* Ta3V7Si6 [P-62m]: PBEsol density 8.11 g/cm³, energy above competing phases 28 meV/atom, states at Fermi level 0.66 per eV per atom
* Li3Au2In3 [R3m]: r2SCAN density 8.75 g/cm³, energy above competing phases 14 meV/atom, cohesive energy 2.80 eV/atom, states at Fermi level 0.22 per eV per atom
* WOs3 [P63/mmc], (20-21) surface plane: r2SCAN work function 5.11 eV
* SbS2 [C2/m]: r2SCAN+D4 bulk modulus 30 GPa